First-principles data

At the r2SCAN level, Hf2Be2Tl (P4/mbm) shows a density of 11.88 g/cm³, a cohesive energy of 4.65 eV/atom and a states at Fermi level of 0.288 per eV per atom.
According to r2SCAN, Ru2VIn (P4/mmm) has a density of 10.27 g/cm³, an energy above competing phases of -3 meV/atom, a cohesive energy of 5.19 eV/atom and a states at Fermi level of 0.46 per eV per atom.